Calculated properties

formula	symmetry	case	method	remark	substitution energy E_sub [eV]
thortveitite-type scandium pyrosilicate	-	carbon substituting for silicon (CSi), 1 in 6	PBEsol	-	5.98
Sc₃P₂	No. 62	arsenic substituting for phosphorus (AsP) (7-fold site), 1 in 16	HSE06	doubtful: it includes the strain energy of another functional's geometry	0.33
Zr5GaSn3	P63/mcm	Hf substituting for Zr (8-fold site), 1 in 20	PBEsol	-	0.29
Ti2GaC MAX phase	P63/mmc	Pt substituting for Ti, 1 in 16	PET-OMat-S (machine-learned potential)	-	1.88
L12 Fe₃Ga	No. 221	mercury substituting for gallium (HgGa), 1 in 8	HSE06	-	1.18
α-ditantalum carbide	No. 164	aluminum substituting for tantalum (AlTa), 1 in 18	OFR2	doubtful: it includes the strain energy of another functional's geometry	1.74
ScCuHfS₄	No. 74	chlorine substituting for sulfur (ClS) (next to 1 Cu, 1 Hf and 2 Sc), 1 in 16	rVV10	doubtful: it includes the strain energy of another functional's geometry	-0.17
tetragonal molybdenum digermanide	-	strontium substituting for molybdenum (SrMo), 1 in 9	r2SCAN	-	3.21
rhombohedral barium metatitanate	-	germanium substituting for oxygen (GeO), 1 in 21	MACE-MPA-0 (machine-learned potential)	-	8.45
La₆GeTe₃S₂	No. 12	selenium substituting for tellurium (SeTe) (site 2 of 2), 1 in 9	HSE06	-	-0.60
LaNi₆Ge₄	No. 187	indium substituting for germanium (InGe) (9-fold site), 1 in 12	HSE06	doubtful: it includes the strain energy of another functional's geometry	0.97
Al₂NP	No. 26	arsenic substituting for nitrogen (AsN), 1 in 16	HSE06	doubtful: the cell isn't fully relaxed	2.06
beta-tungsten silicide	-	germanium substituting for silicon (GeSi), 1 in 18	HSE06	doubtful: it includes the strain energy of another functional's geometry	0.83
HfFe₆Ge₄Si₂	No. 191	cobalt substituting for iron (CoFe), 1 in 18	r2SCAN	doubtful: this method may have relaxed the cell to another structure than the given one	-0.09
In₄NP₂As	No. 1	ruthenium substituting for indium (RuIn) (site 3 of 4), 1 in 16	PBEsol	-	1.93
GeS₂ (germanium disulphide)	No. 43	indium substituting for germanium (InGe) (site 1 of 2), 1 in 12	r2SCAN	-	0.71